Calculated properties

PBEsol predicts that C₆Y (space group Pm3̄m, No. 221) has a density of electronic states g(E) within roughly 0.2 eV on either side of the Fermi level of 0.220 states/eV per atom.

PBE predicts that CuRh (space group Pmma, No. 51) (under uniaxial strain of -1.2% in the [010] direction) has a density of electronic states g(E) within roughly 0.2 eV on either side of the Fermi level of 1.249 states/eV per atom, a Fermi-surface average of v_F of 2.646 10⁵ m/s, an electron spin polarization in an energy window around E_F of -12.66 % and a largest local magnetic moment (spin contribution) of 0.646 μB.

PBE predicts that B₂CoMn (space group Pmn2₁, No. 31) has a density of electronic states g(E) within roughly 0.2 eV on either side of the Fermi level of 0.509 states/eV per atom, an electron spin polarization in an energy window around E_F of -45.64 % and a largest local magnetic moment (spin contribution) of 1.777 μB.

PBEsol predicts that CoIrMn₂ (space group C2/m, No. 12) (remark: not the ground state) has a density of electronic states g(E) within roughly 0.2 eV on either side of the Fermi level of 1.464 states/eV per atom, a Fermi-surface average of v_F of 2.814 10⁵ m/s, an electron spin polarization in an energy window around E_F of -9.51 % and a largest local magnetic moment (spin contribution) of 0.434 μB.

PBEsol predicts that Hf₂Ni (space group I4/mcm, No. 140) has a density of electronic states g(E) within roughly 0.2 eV on either side of the Fermi level of 0.947 states/eV per atom.

PBEsol predicts that ThCr2Si2-type BaRu2As2 (space group I4/mmm) has a density of electronic states g(E) within roughly 0.2 eV on either side of the Fermi level of 0.351 states/eV per atom, a polarization-averaged intraband plasma energy of 3.008 eV, an in-plane Drude plasma frequency of 3.201 eV, an unscreened plasma frequency along c of 2.578 eV, an orientation-averaged ρλ product of 26.17 10⁻¹⁶ Ω m² and a ρλ figure of merit for basal-plane transport of 24.09 10⁻¹⁶ Ω m².

PBEsol gives As₃HgZn₄ (space group P4/mmm, No. 123) a density of electronic states g(E) within roughly 0.2 eV on either side of the Fermi level of 0.287 states/eV per atom.

PBE gives a sheet of PbTe₃Ti a density of electronic states g(E) within roughly 0.2 eV on either side of the Fermi level of 0.531 states/eV per atom.

PBE predicts that O₅VW (space group I4mm, No. 107) has a density of electronic states g(E) within roughly 0.2 eV on either side of the Fermi level of 0.310 states/eV per atom.

PBE predicts that C54-Si₂Ti (ε = +2.4% along [100], all other strain components zero) has a density of electronic states g(E) within roughly 0.2 eV on either side of the Fermi level of 0.354 states/eV per atom.

r2SCAN gives Rh₂Th (space group P6₃/mmc, No. 194) a density of electronic states g(E) within roughly 0.2 eV on either side of the Fermi level of 0.251 states/eV per atom.

PBE gives InGaSbAs (space group R3m) a density of electronic states g(E) within roughly 0.2 eV on either side of the Fermi level of 0.115 states/eV per atom.

vdW-DF2 gives δ′-NNb a density of electronic states g(E) within roughly 0.2 eV on either side of the Fermi level of 0.214 states/eV per atom, a Fermi-surface average of v_F of 3.797 10⁵ m/s, a G_VRH of 164.6 GPa, a Young's modulus (Voigt–Reuss–Hill average) of 408.1 GPa, a c11 of 486.1 GPa and a c12 of 176.1 GPa. Measurements on NNb (phase not stated) find a shear modulus of 156 GPa (isotropic average). Measurements on NNb (ε, hexagonal, P63/mmc) find a Young's modulus of 480 GPa.

PBE predicts that FeNiPt₂ (space group Pmmm, No. 47) has a density of electronic states g(E) within roughly 0.2 eV on either side of the Fermi level of 1.039 states/eV per atom, a Fermi-surface average of v_F of 3.061 10⁵ m/s, an electron spin polarization in an energy window around E_F of -50.68 % and a largest local magnetic moment (spin contribution) of 3.107 μB.

LDA (VWN) predicts that AsGd (space group Fm3̄m, No. 225) has a density of electronic states g(E) within roughly 0.2 eV on either side of the Fermi level of 0.109 states/eV per atom, an electron spin polarization in an energy window around E_F of 30.24 % and a largest local magnetic moment (spin contribution) of 6.932 μB.

r2SCAN predicts that MoReSe₃Te (space group P3m1, No. 156) (pressurized to 3 GPa) has a density of electronic states g(E) within roughly 0.2 eV on either side of the Fermi level of 0.365 states/eV per atom, an electron spin polarization in an energy window around E_F of 75.54 % and a largest local magnetic moment (spin contribution) of 0.955 μB.

PBE predicts that CoFeNi (space group P3m1, No. 156) (under uniaxial strain of +3% in the [0001] direction) has a density of electronic states g(E) within roughly 0.2 eV on either side of the Fermi level of 1.144 states/eV per atom, a Fermi-surface average of v_F of 2.638 10⁵ m/s, an electron spin polarization in an energy window around E_F of -68.96 % and a largest local magnetic moment (spin contribution) of 2.505 μB.

vdW-DF-cx gives HfSi₂Zr (space group P2₁/m, No. 11) a density of electronic states g(E) within roughly 0.2 eV on either side of the Fermi level of 0.236 states/eV per atom.

PBEsol predicts that WC-type MoN (space group P6̄m2, No. 187) has a density of electronic states g(E) within roughly 0.2 eV on either side of the Fermi level of 0.531 states/eV per atom and a Fermi-surface average of v_F of 6.425 10⁵ m/s.

PW91 predicts that ReS₂Se₂Ti (space group P3m1, No. 156) has a density of electronic states g(E) within roughly 0.2 eV on either side of the Fermi level of 0.726 states/eV per atom, an electron spin polarization in an energy window around E_F of 51.64 % and a largest local magnetic moment (spin contribution) of 0.612 μB.

LDA predicts that rocksalt CV (biaxially strained by -1% in the (001) plane) has a density of electronic states g(E) within roughly 0.2 eV on either side of the Fermi level of 0.521 states/eV per atom, a Fermi-surface average of v_F of 4.963 10⁵ m/s, an elastic strain energy of 5.140 meV per atom and a mean in-plane stress σ_∥ (positive = tensile) of -8.770 GPa.

LDA gives Fe2CoPd (space group Imm2) (on the lattice of Fe2CoNi) a density of electronic states g(E) within roughly 0.2 eV on either side of the Fermi level of 1.384 states/eV per atom, a Fermi-surface average of v_F of 2.220 10⁵ m/s, an electron spin polarization in an energy window around E_F of 10.04 % and a largest local magnetic moment (spin contribution) of 2.132 μB.

r2SCAN gives Al₂O₆PbZn (space group P6̄m2, No. 187) (in the unit cell of ZnSc₂PbO₆) a density of electronic states g(E) within roughly 0.2 eV on either side of the Fermi level of 0.133 states/eV per atom.

LDA predicts that CrMoN₂ (space group P3̄m1, No. 164) (biaxially strained by +0.5% in the (101̄0) plane) (remark: doubtful) has a density of electronic states g(E) within roughly 0.2 eV on either side of the Fermi level of 0.687 states/eV per atom and a Fermi-surface average of v_F of 4.318 10⁵ m/s.

PBEsol+SOC gives AsBr₆Cs₂Cu (space group P4/mmm, No. 123) (remark: doubtful) a density of electronic states g(E) within roughly 0.2 eV on either side of the Fermi level of 0.171 states/eV per atom.

PBE predicts that Cu₂Pt (space group I4/mmm, No. 139) has a density of electronic states g(E) within roughly 0.2 eV on either side of the Fermi level of 0.354 states/eV per atom and a Fermi-surface average of v_F of 8.171 10⁵ m/s.

r2SCAN predicts that Co₄Ge₃Si (space group Pm, No. 6) has a density of electronic states g(E) within roughly 0.2 eV on either side of the Fermi level of 0.698 states/eV per atom.

r2SCAN gives ReS₃TeW (space group P3m1, No. 156) a density of electronic states g(E) within roughly 0.2 eV on either side of the Fermi level of 0.291 states/eV per atom, an electron spin polarization in an energy window around E_F of 49.79 % and a largest local magnetic moment (spin contribution) of 0.594 μB.

LDA gives GePt₂Si (space group Pmc2₁, No. 26) (biaxially strained by -1% in the (001) plane) a density of electronic states g(E) within roughly 0.2 eV on either side of the Fermi level of 0.236 states/eV per atom.

LDA (VWN) gives WC-type CTa a density of electronic states g(E) within roughly 0.2 eV on either side of the Fermi level of 0.804 states/eV per atom and a Fermi-surface average of v_F of 3.776 10⁵ m/s.

PBE predicts that CoFeNiPd (space group Pmmm, No. 47) (ε = +3% along [010], all other strain components zero) has a density of electronic states g(E) within roughly 0.2 eV on either side of the Fermi level of 0.776 states/eV per atom, an electron spin polarization in an energy window around E_F of -61.12 %, a largest local magnetic moment (spin contribution) of 2.955 μB, an elastic strain energy of 8.143 meV per atom and a uniaxial tensile stress (negative in compression) of 7.026 GPa.

PBE predicts that NbMoN2 (space group P63/mmc) (+2.4% uniaxial strain along [0001], other dimensions held) has a density of electronic states g(E) within roughly 0.2 eV on either side of the Fermi level of 0.353 states/eV per atom, an elastic strain energy of 12.41 meV per atom and a uniaxial tensile stress (negative in compression) of 15.76 GPa.